Calculated properties

When CuTiF6 [P2/c] is calculated with r2SCAN+U+rVV10, the lowest optical vibration is 84 cm⁻¹. We ran DFT-r2SCAN on Y2MnO5 [C2/m] (remark: the magnetic order is undecided) and found that its largest atomic moment is 2.53 μB, its magnetisation is 0.34 T and its lead of parallel spins over the best other order is 0.0 meV per magnetic atom.